According to r2SCAN, WV2Ti [Fm-3m, cubic] has a Ti 3d PDOS at EF (states/eV/Ti atom) of 0.74, a V 3d PDOS at EF (states/eV/V atom) of 1.02 and a W 5d PDOS at EF (states/eV/W atom) of 0.30. At the r2SCAN+rVV10 level, ordered Mg0.2Hg0.8Se [P3m1, trigonal] shows a Hg 5d PDOS at EF (states/eV/Hg atom) of 0.002 and a Se 4p PDOS at EF (states/eV/Se atom) of 0.009.